Relaxed structures from a DFT study of Sn on Ga's site near the interface of amorphous Al2O3 on amorphous InGaZnO4

They can include metastable forms and reference structures, such as a clean host or a free molecule. Learned potentials proposed many of the starting structures, and made any amorphous part.

A periodic cell (Al52Ga19In20O158SnZn20, charge +1), relaxed in r2SCAN:
270
Lattice="11 0 0 0 11 0 0 0 25.6374" pbc="T T T"
O 7.621 9.508 0.225
Ga 8.337 3.692 0.267
O 0.274 10.069 0.256
In 2.614 3.944 0.523
Zn 6.939 0.265 0.609
Zn 3.613 0.351 0.578
O 5.726 7.227 0.683
O 5.843 3.254 1.106
O 9.042 5.238 1.091
Ga 5.724 5.348 1.08
In 3.571 7.528 1.087
O 1.356 7.747 1.102
In 9.428 9.095 1.126
In 10.998 6.099 1.194
O 3.86 5.403 1.279
O 9.055 2.56 1.592
Zn 10.935 2.76 1.635
O 3.292 9.729 1.593
O 3.316 2.084 1.715
Zn 1.42 9.69 1.866
O 5.613 0.118 2.103
O 1.017 4.31 2.134
O 0.742 1.064 2.332
Sn 5.361 2.02 2.514
O 9.645 7.473 2.528
O 8.909 10.568 2.584
O 6.409 5.516 2.874
Zn 8.462 5.72 2.951
O 4.335 7.645 3.102
Ga 2.305 1.7 3.269
Ga 10.43 0.242 3.359
Zn 8.704 2.759 3.496
In 4.296 9.789 3.485
O 1.068 6.599 3.576
O 0.426 9.614 3.553
O 7.021 1.872 3.681
Ga 1.37 4.768 3.949
Ga 10.754 7.85 3.972
O 4.479 2.72 4.096
Zn 5.03 4.688 4.093
O 2.93 0.25 4.177
O 9.276 4.413 4.244
Zn 2.885 7.042 4.274
In 6.107 7.316 4.313
In 7.536 10.887 4.335
O 1.589 2.917 4.41
O 6.12 9.394 4.381
O 3.197 5.14 4.57
O 9.927 1.417 4.667
O 7.989 6.861 5.034
Zn 1.651 10.03 5.09
O 3.033 8.725 5.159
Ga 5.667 2.351 5.584
O 6.239 4.132 5.561
Zn 0.009 2.915 5.669
O 8.869 10.046 5.713
O 0.817 4.836 5.85
O 10.723 8.005 5.757
O 6.682 0.912 6.047
In 8.288 4.938 5.995
O 5.111 6.753 6.11
In 2.757 3.904 6.324
O 4.108 2.213 6.648
In 8.756 8.173 6.702
Zn 0.338 6.442 6.769
O 0.906 10.664 6.762
In 9.842 0.487 6.851
In 3.951 8.21 6.985
Zn 2.706 0.835 7.125
O 9.683 2.614 7.139
O 1.438 2.457 7.183
Zn 5.637 5.331 7.405
O 9.448 6.197 7.401
O 4.188 10.316 7.354
O 1.81 7.579 7.616
O 7.413 4.431 7.844
O 7.011 8.754 7.795
In 6.389 10.793 7.768
Ga 0.856 9.177 7.896
O 3.954 4.454 7.972
O 8.408 0.377 8.422
O 10.137 8.864 8.48
In 8.027 2.556 8.578
Ga 4.345 2.679 8.557
O 6.02 1.866 8.662
In 0.222 3.049 8.804
O 3.299 1.108 9.123
Zn 8.537 5.514 9.051
O 4.201 8.263 9.104
O 5.897 6.072 9.29
Ga 3.864 10.155 9.263
O 10.903 1.028 9.361
O 1.94 9.692 9.363
Zn 2.24 7.533 9.597
O 9.439 3.832 9.69
In 6.315 8.113 9.665
O 5.668 10.371 9.896
Zn 1.6 0.492 10.027
O 1.648 3.905 10.025
Ga 9.971 7.926 10.097
O 8.298 7.078 10.226
In 9.344 0.189 10.432
O 4.487 3.395 10.384
Ga 4.675 5.258 10.364
O 0.456 6.921 10.399
Zn 5.989 1.33 10.566
O 7.915 1.715 10.685
O 3.171 6.356 10.799
Ga 2.832 3.004 11.197
O 9.735 9.356 11.293
O 2.112 1.387 11.623
In 1.181 5.331 11.623
In 9.134 3.034 11.73
O 3.414 9.343 11.782
O 5.405 5.897 12.037
Zn 7.487 6.363 11.982
Ga 4.22 7.486 11.972
O 5.919 8.431 11.99
O 5.165 1.214 12.269
O 10.964 3.649 12.309
Zn 5.051 10.302 12.322
O 10.059 0.999 12.476
O 8.105 4.654 12.467
O 2.789 4.184 12.584
Ga 0.859 1.263 12.93
Ga 9.805 8.942 13.105
O 8.316 7.771 13.259
Ga 2.292 9.129 13.262
Zn 4.333 4.855 13.434
O 0.549 8.289 13.396
O 3.234 7.372 13.495
O 0.551 5.626 13.649
Ga 5.952 2.02 13.674
O 7.817 2.21 13.748
Ga 6.698 8.455 13.797
O 1.502 10.765 13.812
O 5.867 3.82 14.028
Al 0.038 4.007 14.101
Al 7.719 4.099 14.092
O 6.28 10.216 14.053
O 0.748 2.37 14.36
Al 0.647 7.013 14.637
O 9.521 9.994 14.583
In 9.334 1.11 14.764
O 9.399 3.84 14.875
O 7.437 5.615 15.064
O 3.106 9.276 15.067
O 5.717 7.636 15.232
O 4.111 5.719 15.322
Al 3.629 7.544 15.302
O 5.335 1.468 15.369
Al 1.919 10.483 15.544
O 10.215 7.288 15.612
O 1.969 6.804 15.74
Al 6.202 10.953 15.658
O 3.046 3.404 15.761
Al 5.8 5.744 15.842
O 0.669 4.27 16.01
Al 2.45 5.066 16.046
Al 8.656 6.528 16.021
Al 1.375 2.523 16.064
Al 9.831 9.025 16.082
O 7.844 0.352 16.206
O 2.223 1.008 16.277
O 8.174 8.278 16.327
O 0.488 9.709 16.328
Al 4.592 2.798 16.36
O 10.496 1.901 16.536
Al 9.772 3.604 16.687
O 5.717 4.147 16.778
O 5.54 9.781 16.785
Al 6.513 8.248 16.928
O 8.923 5.202 17.202
O 8.047 2.872 17.251
O 3.95 7.7 17.271
O 6.625 6.426 17.391
Al 7.254 4.396 17.625
O 2.747 10.214 17.724
Al 7.895 1.204 17.752
O 2.512 5.231 17.823
Al 4.191 9.344 17.824
O 4.277 1.975 17.878
O 1.534 2.611 18.037
Al 1.008 9.63 18.031
Al 2.635 1.084 18.107
Al 2.716 6.904 18.297
O 10.32 3.56 18.502
O 1.373 7.999 18.545
O 10.168 9.125 18.461
O 6.475 0.583 18.611
Al 10.872 1.819 18.604
Al 1.151 4.337 18.627
O 6.759 8.55 18.704
O 0.853 0.233 18.814
O 9.302 0.86 18.756
O 0.124 5.792 18.87
Al 7.215 6.841 19.15
Al 9.462 5.098 19.214
O 7.472 4.805 19.34
O 8.953 6.889 19.349
Al 10.705 7.483 19.252
Al 5.106 1.577 19.411
O 4.566 9.39 19.617
Al 9.48 10.322 19.589
Al 6.392 10.03 19.752
O 3.348 0.942 19.858
O 3.446 6.786 19.917
O 1.875 4.282 20.325
O 0.451 1.935 20.443
O 5.95 2.887 20.384
O 5.953 6.459 20.353
O 8.006 10.189 20.475
Al 0.977 0.23 20.695
Al 4.833 7.814 20.727
O 5.6 0.428 20.847
Al 6.151 4.697 20.771
O 9.79 4.745 20.947
O 2.092 9.809 20.865
Al 3.776 10.526 20.886
Al 2.942 5.522 21.034
O 0.13 7.519 20.986
O 10.464 10.364 21.014
Al 1.299 3.039 21.449
O 6.169 8.856 21.473
O 4.373 4.639 21.623
Al 6.57 1.763 21.716
Al 0.056 5.821 21.82
Al 1.691 8.189 21.763
O 3.611 8.223 22.015
Al 7.605 9.633 22.094
O 8.233 2.378 22.155
O 1.821 6.295 22.158
O 7.193 4.896 22.288
O 2.716 2.463 22.43
Al 8.87 4.204 22.378
O 0.991 0.468 22.577
O 0.455 3.965 22.653
O 3.924 10.931 22.691
Al 10.566 10.163 22.767
Al 4.128 3.423 22.883
O 9.056 9.036 22.919
O 7.078 0.159 23.007
O 5.616 2.469 23.068
O 9.804 5.96 23.109
Al 2.541 0.861 23.215
O 0.766 8.87 23.272
Al 4.16 7.92 23.643
Al 8.555 1.596 23.731
Al 6.598 5.779 23.716
O 5.038 6.45 23.652
Al 5.401 10.834 23.674
Al 9.283 7.47 23.785
O 9.914 0.461 24.007
O 9.289 3.507 24.151
O 7.592 7.18 24.222
O 5.389 9.149 24.246
Al 0.069 3.859 24.333
O 4.032 3.476 24.657
O 2.835 8.086 24.766
O 2.22 0.566 24.885
Al 5.716 2.685 24.949
Al 0.444 0.681 25.04
Al 1.044 8.427 25.016
O 5.193 0.844 25.125
O 7.486 1.946 25.133
O 6.721 4.614 25.087
O 0.986 5.043 25.236
O 10.269 7.739 25.243
Al 6.582 8.251 25.22
O 0.464 2.433 25.347

A periodic cell (Al52Ga19In20O158SnZn20, charge +1), relaxed in r2SCAN:
270
Lattice="11 0 0 0 11 0 0 0 25.6374" pbc="T T T"
Ga 8.278 3.7 0.073
O 7.643 9.409 0.204
O 0.357 10.045 0.307
In 2.575 3.952 0.472
O 5.784 7.201 0.646
Zn 3.451 0.6 0.661
Zn 6.617 10.888 0.704
O 5.534 3.217 1.037
O 9.414 4.922 1.049
Ga 5.665 5.306 1.029
In 3.677 7.578 1.055
O 1.51 7.82 1.133
In 9.476 9.139 1.146
O 3.829 5.45 1.248
In 0.165 6.204 1.225
Zn 10.733 3.159 1.495
O 10.947 1.223 1.623
O 2.925 2.198 1.627
O 3.482 9.864 1.585
O 8.267 2.776 1.801
Zn 1.596 9.682 1.848
O 0.98 4.446 2.218
O 5.96 0.344 2.41
Sn 6.4 2.284 2.499
O 9.709 7.433 2.509
O 8.874 10.453 2.71
O 6.499 5.416 2.782
Zn 8.544 5.616 2.761
Ga 10.449 0.31 3.124
O 4.433 7.71 3.079
Ga 3.044 2.057 3.432
O 0.502 9.735 3.464
In 4.408 9.9 3.518
O 1.162 6.712 3.639
Zn 9.098 2.808 3.689
O 4.832 2.674 3.82
Ga 10.807 7.933 3.945
Zn 5.072 4.703 4.043
Ga 1.427 4.846 3.978
O 3.007 0.36 4.101
O 7.404 2.021 4.191
O 9.384 4.595 4.218
Zn 2.972 7.142 4.247
In 6.145 7.31 4.315
O 1.864 3.005 4.438
O 6.177 9.367 4.427
In 7.588 10.854 4.447
O 10.291 1.478 4.51
O 3.29 5.222 4.559
Zn 1.705 10.185 5.008
O 7.989 6.949 5.12
O 3.086 8.844 5.129
Ga 5.786 2.364 5.569
O 6.233 4.195 5.568
Zn 0.255 2.784 5.686
O 10.751 8.077 5.732
O 8.957 10.157 5.844
O 0.874 4.847 5.853
In 8.339 5.02 5.958
O 6.481 0.754 6.06
O 5.138 6.789 6.128
In 2.832 4.014 6.346
O 4.155 2.297 6.553
Zn 0.364 6.481 6.703
In 8.795 8.23 6.725
O 1.027 10.685 6.759
In 3.988 8.261 6.962
In 9.987 0.447 7.081
Zn 2.814 0.86 7.107
O 9.764 2.567 7.101
O 1.544 2.497 7.213
Zn 5.693 5.353 7.391
O 9.512 6.246 7.4
O 4.192 10.333 7.409
O 1.875 7.572 7.579
O 7.496 4.446 7.796
O 7.062 8.777 7.862
Ga 0.945 9.171 7.85
In 6.394 10.797 7.856
O 4.009 4.487 8.018
O 8.395 0.395 8.492
Ga 4.368 2.696 8.533
O 10.215 8.913 8.458
O 6.048 1.91 8.644
In 8.068 2.575 8.559
In 0.262 3.072 8.786
Zn 8.595 5.532 9.029
O 3.319 1.154 9.114
O 4.244 8.254 9.105
O 10.896 1.001 9.269
O 5.963 6.039 9.3
Ga 3.871 10.14 9.308
O 1.97 9.69 9.365
Zn 2.279 7.503 9.569
O 9.485 3.841 9.668
In 6.343 8.082 9.686
Zn 1.604 0.508 9.973
O 1.678 3.898 10.028
O 5.645 10.419 9.962
Ga 10.021 7.945 10.066
O 8.357 7.077 10.222
O 4.521 3.374 10.396
Ga 4.707 5.241 10.352
O 0.494 6.92 10.377
In 9.338 0.224 10.471
Zn 5.971 1.442 10.58
O 7.909 1.775 10.688
O 3.197 6.334 10.786
Ga 2.855 2.978 11.195
O 9.755 9.363 11.269
O 2.09 1.37 11.597
In 1.207 5.322 11.622
In 9.154 3.061 11.718
O 3.425 9.329 11.779
O 5.421 5.887 12.034
Zn 7.512 6.361 11.976
Ga 4.229 7.473 11.966
O 5.933 8.415 11.972
O 5.153 1.223 12.281
O 10.985 3.636 12.308
Zn 5.087 10.304 12.25
O 10.066 1.002 12.422
O 8.114 4.653 12.477
O 2.8 4.156 12.585
Ga 0.859 1.237 12.925
Ga 9.806 8.932 13.072
O 8.313 7.772 13.248
Ga 2.3 9.121 13.261
Zn 4.343 4.845 13.425
O 0.546 8.277 13.386
O 3.239 7.356 13.486
O 0.549 5.606 13.638
Ga 5.943 2.003 13.696
O 7.811 2.188 13.761
Ga 6.689 8.442 13.795
O 1.488 10.743 13.823
O 5.868 3.807 14.03
O 6.268 10.201 14.049
Al 0.032 3.988 14.106
Al 7.714 4.082 14.094
O 0.701 2.328 14.367
O 9.506 10.001 14.54
Al 0.635 6.995 14.622
In 9.318 1.114 14.798
O 9.389 3.818 14.878
O 7.425 5.596 15.065
O 3.073 9.244 15.074
O 5.71 7.615 15.229
O 4.099 5.692 15.321
Al 3.615 7.518 15.301
O 5.324 1.448 15.388
O 10.189 7.266 15.579
Al 1.882 10.442 15.571
O 1.953 6.776 15.725
Al 6.183 10.925 15.66
O 3.025 3.372 15.768
Al 5.787 5.713 15.843
O 0.652 4.245 15.995
Al 2.429 5.038 16.041
Al 8.639 6.503 16.029
Al 9.798 9.006 16.011
Al 1.351 2.494 16.074
O 7.825 0.314 16.225
O 2.186 0.974 16.288
O 8.162 8.263 16.327
Al 4.564 2.764 16.385
O 0.429 9.683 16.355
O 10.473 1.886 16.555
Al 9.752 3.587 16.7
O 5.696 4.119 16.79
O 5.515 9.758 16.79
Al 6.495 8.228 16.93
O 8.026 2.831 17.25
O 8.908 5.176 17.201
O 3.935 7.673 17.262
O 6.618 6.4 17.39
Al 7.245 4.359 17.625
O 2.698 10.16 17.715
Al 7.862 1.165 17.776
O 2.47 5.21 17.815
Al 4.163 9.318 17.828
O 4.234 1.926 17.891
O 1.504 2.588 18.037
Al 2.584 1.034 18.124
Al 0.955 9.585 18.07
Al 2.706 6.877 18.294
O 10.283 3.54 18.526
O 1.34 7.937 18.542
Al 10.84 1.799 18.617
O 10.17 9.1 18.577
O 6.445 0.54 18.652
Al 1.143 4.303 18.656
O 6.749 8.52 18.707
O 0.831 0.218 18.819
O 9.273 0.833 18.777
O 0.11 5.736 18.997
Al 7.2 6.813 19.147
O 7.456 4.736 19.346
Al 9.434 5.055 19.288
Al 10.682 7.45 19.306
Al 5.044 1.497 19.423
O 8.93 6.84 19.363
O 4.545 9.349 19.617
Al 9.455 10.313 19.651
Al 6.366 9.973 19.786
O 3.32 0.858 19.871
O 3.476 6.742 19.89
O 1.922 4.224 20.309
O 5.951 6.407 20.346
O 0.417 1.94 20.437
O 5.906 2.817 20.38
O 7.972 10.178 20.515
Al 0.937 0.22 20.707
Al 6.106 4.642 20.745
Al 4.835 7.773 20.706
O 2.016 9.756 20.835
O 5.546 0.341 20.9
Al 3.704 10.43 20.946
Al 2.958 5.486 21.006
O 0.078 7.497 21.036
O 9.685 4.745 21.062
O 10.413 10.39 21.082
Al 1.303 3.012 21.457
O 6.195 8.777 21.454
O 4.379 4.593 21.613
Al 6.497 1.684 21.686
Al 0.103 5.787 21.849
Al 1.645 8.183 21.776
O 3.632 8.294 21.975
O 1.885 6.332 22.099
Al 7.622 9.54 22.117
O 8.181 2.184 22.15
Al 8.725 3.926 22.3
O 7.127 4.76 22.273
O 2.708 2.414 22.401
O 0.973 0.475 22.526
O 0.555 4.052 22.611
Al 4.113 3.353 22.845
O 3.818 10.903 22.773
Al 10.609 10.24 22.859
O 9.091 9.047 22.975
O 7.07 0.047 23.079
O 5.539 2.292 23.064
Al 2.435 0.883 23.293
O 0.776 8.886 23.301
O 10.213 6.048 23.351
O 5.111 6.496 23.595
Al 4.182 7.938 23.599
Al 8.378 1.287 23.724
Al 6.636 5.742 23.675
Al 5.336 10.813 23.681
Al 9.426 7.499 23.831
O 9.208 3.75 24.027
O 9.899 0.466 24.141
O 7.7 7.113 24.142
Al 10.966 4.28 24.245
O 5.444 9.121 24.212
O 4.027 3.461 24.598
O 2.893 8.153 24.749
O 2.05 0.766 24.966
O 7.43 2.014 25.037
Al 5.618 2.561 24.959
Al 1.102 8.5 25.043
O 6.732 4.697 25.135
Al 6.636 8.155 25.123
O 5.158 0.737 25.21
O 1.121 5.227 25.233
O 0.282 2.761 25.264
O 10.317 7.781 25.347
Al 0.298 0.919 25.461

A periodic cell (Al52Ga19In20O158SnZn20, net moment 1 μB), relaxed in r2SCAN:
270
Lattice="11 0 0 0 11 0 0 0 25.6374" pbc="T T T"
O 7.63 9.483 0.152
O 0.311 9.928 0.239
Ga 8.319 3.763 0.292
In 2.575 3.958 0.446
Zn 3.596 0.36 0.605
Zn 7.165 0.268 0.72
O 5.734 7.22 0.673
In 9.434 9.063 1.035
O 5.902 3.277 1.081
Ga 5.728 5.343 1.053
O 9 5.313 1.106
In 3.583 7.497 1.083
O 1.394 7.705 1.12
In 10.968 6.136 1.163
O 3.867 5.366 1.261
O 9.076 2.647 1.591
O 3.32 9.739 1.62
O 3.366 2.074 1.743
Zn 10.959 2.919 1.675
O 0.454 0.997 1.764
Zn 1.438 9.594 1.874
O 1.029 4.452 2.107
O 5.804 0.098 2.27
O 8.749 10.649 2.361
Sn 5.438 2.028 2.465
O 9.612 7.532 2.522
O 6.379 5.51 2.863
Zn 8.439 5.79 2.971
Ga 10.331 0.311 3.058
O 4.275 7.619 3.114
Ga 2.679 1.94 3.495
Zn 8.729 2.835 3.495
O 0.328 9.713 3.482
In 4.205 9.779 3.546
O 7.015 2.028 3.712
O 1.001 6.673 3.665
Ga 1.301 4.833 3.957
Ga 10.684 7.945 3.975
O 4.423 2.683 4.051
Zn 4.976 4.721 4.055
In 7.357 10.89 4.138
O 2.83 0.282 4.178
O 1.396 2.939 4.239
O 9.324 4.483 4.245
Zn 2.83 7.052 4.29
In 6.043 7.302 4.316
O 9.956 1.429 4.462
O 5.99 9.368 4.493
O 3.148 5.117 4.581
O 7.941 6.855 4.999
O 2.905 8.772 5.134
Zn 1.512 10.099 5.07
O 6.172 4.184 5.538
O 8.738 10.02 5.467
Ga 5.639 2.408 5.595
Zn 0.032 2.974 5.67
O 10.654 8.111 5.772
O 6.563 0.889 5.933
O 0.82 4.899 5.884
In 8.286 4.945 5.985
O 5.013 6.773 6.114
In 9.722 0.528 6.485
In 2.745 4.091 6.48
In 8.657 8.213 6.62
O 4.076 2.334 6.659
Zn 0.274 6.524 6.763
O 0.793 10.74 6.751
O 9.651 2.628 7.015
In 3.857 8.265 6.954
Zn 2.668 0.917 7.131
O 1.435 2.536 7.161
O 4.104 10.377 7.312
Zn 5.645 5.398 7.41
O 9.397 6.273 7.398
O 1.72 7.667 7.625
In 6.317 10.8 7.668
O 7.398 4.429 7.815
O 6.992 8.783 7.784
Ga 0.783 9.282 7.923
O 8.393 0.395 8.145
O 3.989 4.522 8.09
In 8.048 2.543 8.529
O 6.038 1.862 8.645
Ga 4.372 2.698 8.601
O 10.077 9.017 8.619
In 0.215 3.037 8.819
Zn 8.516 5.506 9.046
O 3.28 1.151 9.13
O 4.168 8.308 9.062
Ga 3.84 10.203 9.231
O 5.917 6.109 9.288
O 1.918 9.745 9.37
O 10.913 1.099 9.538
Zn 2.232 7.587 9.597
O 9.412 3.796 9.656
In 6.292 8.145 9.67
O 5.664 10.379 9.815
O 1.688 3.874 10.011
In 9.318 10.909 9.997
Zn 1.605 0.501 10.136
Ga 9.97 7.885 10.148
O 8.301 7.059 10.239
Ga 4.671 5.271 10.335
O 4.527 3.399 10.412
O 0.471 6.903 10.382
Zn 6.088 1.246 10.56
O 8.036 1.501 10.59
O 3.184 6.391 10.775
Ga 2.865 2.989 11.214
O 9.762 9.359 11.308
In 1.2 5.314 11.601
O 2.168 1.38 11.711
In 9.177 2.837 11.727
O 3.385 9.353 11.815
O 5.425 5.915 12.018
Zn 7.515 6.268 11.971
Ga 4.221 7.496 11.972
O 5.894 8.474 11.969
O 5.203 1.211 12.245
O 10.951 3.666 12.254
O 8.117 4.529 12.4
Zn 5.003 10.315 12.388
O 2.826 4.22 12.552
O 10.108 1.058 12.761
Ga 0.926 1.258 13.045
Ga 9.802 8.933 13.107
O 8.31 7.739 13.224
Ga 2.292 9.116 13.312
Zn 4.352 4.884 13.428
O 0.554 8.272 13.413
O 3.259 7.356 13.508
O 0.597 5.604 13.649
Ga 5.928 2.03 13.682
O 7.783 2.177 13.762
Ga 6.7 8.434 13.764
O 1.531 10.745 13.906
O 5.872 3.834 14.025
Al 0.06 3.986 14.038
Al 7.752 4.053 14.057
O 6.265 10.19 14.061
O 0.988 2.51 14.343
Al 0.666 6.983 14.645
O 9.5 9.932 14.601
In 9.314 1.066 14.781
O 9.447 3.798 14.841
O 7.478 5.575 15.039
O 3.136 9.244 15.099
O 5.75 7.609 15.222
O 4.138 5.703 15.34
Al 3.661 7.517 15.319
O 5.327 1.448 15.376
O 10.227 7.24 15.612
Al 1.963 10.445 15.638
O 1.99 6.786 15.749
Al 6.199 10.931 15.663
O 3.086 3.407 15.828
Al 5.838 5.694 15.822
Al 8.663 6.493 16.036
Al 1.423 2.526 16.083
O 0.682 4.269 16.113
Al 2.469 5.057 16.08
Al 9.85 8.977 16.067
O 7.84 0.313 16.219
O 2.263 1.001 16.309
Al 4.612 2.765 16.405
O 8.204 8.244 16.36
O 0.491 9.67 16.371
O 10.548 1.872 16.483
Al 9.841 3.581 16.661
O 5.756 4.106 16.777
O 5.55 9.756 16.794
Al 6.528 8.221 16.926
O 8.088 2.814 17.234
O 8.944 5.153 17.191
O 3.98 7.674 17.29
O 6.659 6.394 17.367
Al 7.296 4.33 17.614
O 2.751 10.174 17.71
Al 7.914 1.159 17.768
Al 4.211 9.319 17.846
O 4.311 1.942 17.925
O 2.549 5.22 17.854
Al 2.652 1.061 18.143
O 1.558 2.585 18.064
Al 1.007 9.593 18.079
Al 2.751 6.887 18.325
O 10.332 3.522 18.497
O 6.501 0.541 18.642
Al 10.898 1.797 18.626
Al 1.165 4.317 18.613
O 1.393 7.96 18.566
O 10.202 9.104 18.552
O 6.762 8.51 18.71
O 0.882 0.213 18.83
O 9.334 0.823 18.757
O 0.134 5.763 18.873
Al 7.222 6.797 19.139
Al 9.476 5.057 19.199
O 7.485 4.748 19.326
O 8.958 6.844 19.333
Al 10.711 7.449 19.268
Al 5.134 1.523 19.463
O 4.574 9.357 19.634
Al 9.5 10.312 19.652
Al 6.403 9.98 19.781
O 3.353 0.903 19.893
O 3.477 6.759 19.94
O 1.886 4.262 20.33
O 5.969 6.401 20.344
O 0.456 1.925 20.444
O 6.01 2.811 20.441
O 8.012 10.184 20.506
Al 0.994 0.214 20.713
Al 4.865 7.777 20.736
Al 6.179 4.634 20.765
O 5.588 0.363 20.875
O 9.799 4.718 20.93
O 2.088 9.772 20.852
Al 3.779 10.486 20.946
Al 2.966 5.487 21.04
O 0.126 7.489 20.999
O 10.464 10.384 21.084
Al 1.312 3.015 21.457
O 6.222 8.786 21.466
O 4.397 4.588 21.617
Al 6.627 1.665 21.797
Al 0.079 5.794 21.801
Al 1.686 8.183 21.764
O 3.635 8.252 22.008
O 1.847 6.289 22.149
Al 7.616 9.623 22.131
O 8.293 2.353 22.238
O 7.213 4.865 22.279
Al 8.899 4.21 22.375
O 1.026 0.48 22.536
O 2.71 2.468 22.477
O 0.457 3.982 22.631
O 3.897 10.948 22.764
Al 4.158 3.382 22.887
Al 10.639 10.251 22.87
O 7.016 0.115 22.998
O 9.09 9.094 22.985
O 5.636 2.42 23.098
O 9.798 5.946 23.076
Al 2.497 0.874 23.298
O 0.794 8.867 23.271
O 5.044 6.444 23.62
Al 4.162 7.915 23.634
Al 6.607 5.778 23.678
Al 9.3 7.474 23.747
Al 5.387 10.835 23.742
Al 8.741 1.733 23.853
O 10.039 0.557 24.199
O 9.349 3.54 24.201
O 7.597 7.185 24.168
Al 0.126 3.951 24.324
O 5.37 9.134 24.253
O 4.067 3.461 24.662
O 2.851 8.059 24.771
O 2.178 0.569 24.968
Al 5.744 2.64 24.953
Al 1.065 8.394 25.006
O 6.746 4.639 25.063
O 5.224 0.829 25.222
O 7.531 1.95 25.157
O 1.008 5.192 25.174
O 10.29 7.668 25.212
Al 6.58 8.235 25.188
O 0.655 2.615 25.372
Al 0.475 0.762 25.519
